DFT results

FeRhAu (Cmcm) / DFT (r2SCAN) / average net Bader charge per Fe atom 0.76 e / average net Bader charge per Rh atom -0.29 e / average net Bader charge per Au atom -0.47 e
RbCO<sub>2</sub>N<sub>4</sub> (C2/c, monoclinic) / DFT (r2SCAN) / n(N 2p) per atom summed over filled states 2.9 / centre of gravity of the occupied N 2p states with respect to the top of the valence band -4.97 eV
MgRhSn<sub>4</sub> (I4/mcm, tetragonal) / DFT (r2SCAN) / bare plasma frequency ω<sub>pl</sub> 4.26 eV / rms Fermi velocity ⟨v_F²⟩^(1/2) 5.87 ×10⁵ m/s / figure of merit ρ<sub>0λ</sub> 17.6 ×10⁻¹⁶ Ω m² / lowest plasma frequency ω<sub>p</sub> 3.39 eV / highest plasma frequency ω<sub>p</sub> in any direction 5.62 eV / product of bulk resistivity and mean free path (ρ<sub>0λ</sub>) along the optimal axis 11.5 ×10⁻¹⁶ Ω m²
Cm<sub>2</sub>SCl<sub>4</sub> (C2/c, monoclinic) / DFT (r2SCAN) / Cm 6d electron count per atom (filled states) 1.7 / Cm 5f electron count per atom (filled states) 7.1 / center of gravity of occupied Cm 5f states relative to the valence band edge E<sub>v</sub> -1.97 eV / n(S 3p) per atom summed over filled states 4.6 / centre of gravity of the occupied S 3p states with respect to the top of the valence band -1.04 eV / n(Cl 3p) per atom summed over filled states 5.4